Computed values

monoclinic gallium oxide, complex formed by a substitutional lithium impurity at the gallium site and a substitutional nitrogen impurity at the oxygen site (Li(Ga)–N(O)), q = +3, 4-coordinate Ga and 3-coordinate O sites, point group C1; r²SCAN; ⟨d(N–O)⟩ over 2 O neighbors of the defect N: 1.248 Å; defect bond length d_Li-O (shortest): 1.726 Å; net integrated spin magnetization: 0 μ_B